First-principles data

MACE-MPA-0 (machine-learned potential) run on Ti₄CrWGa₄ (P4/m) finished: formation energy = -0.31 eV atom⁻¹
vdW-DF-C09 run on Cs2CaZn2Se3S (Cm) finished: formation energy = -1.40 eV atom⁻¹
BEEF-vdW run on BaGa₅ (P6/mmm) (remark: doubtful: it includes the strain energy of another functional's geometry) finished: formation energy = -0.28 eV atom⁻¹
r²SCAN+SOC run on Zr₂TeSe (Amm2) finished: formation energy = -1.17 eV atom⁻¹